r²SCAN+rVV10 predicts that the etch step (*Si)2SiF2 + HF(g) + H2O(g) → (*Si)SiF3 + *SiH + H2O(g) (HF breaking the Si-Si back bond, with H2O as the proton's relay; once the site has reacted with 1 HF) on H-terminated Si(111) with one H per top-layer Si atom (1.15 nm² slab cell) has a lower limit of the imaginary vibrational frequency at the transition state of 1002 cm⁻¹.
B3LYP-D4/C-PCM gives the 2nd intermediate of Al-Sb scission in AlSb wet etching (etchant HF, water solvent, cluster model Al(OH)2(H2O)-SbH2) (3 further explicit waters, etchant at 1 mol/L, a path on which the metal first binds the new group; at this point: with the bond broken and a new group other than water on the metal) an Al(central)–Sb(leaving) bond length of 4.229 angstrom, a new Al–F bond length of 1.686 angstrom and a ∠(new ligand–central atom–leaving group) of 90 degrees.
ωB97M-V//PBE0-D3(BJ) predicts that the gas-phase reaction SeH(NEt2) → SeH2 + EtN=CHMe (remark: not checked against measurements) has an enthalpy change of the reaction at 298 K of -0.1 kJ/mol, a free energy change ΔG for the reaction at 298 K, 1 bar of -51 kJ/mol, a free energy change ΔG for the reaction at 500 K, 1 bar of -87 kJ/mol and a free energy change ΔG for the reaction at 700 K, 1 bar of -121 kJ/mol.
r²SCAN on r²SCAN+rVV10 geometries gives intact adsorbed HCOOH on hydroxylated monoclinic ZrO2 (-111) facet with 4.5 μ-OH groups per nm² (areal coverage of 0.75 per square nanometer) (remark: at best metastable, as a reacted form is lower; a bond of the surface opens) an adsorbate-induced vacuum level shift relative to the adsorbate-free surface of 0.20 eV.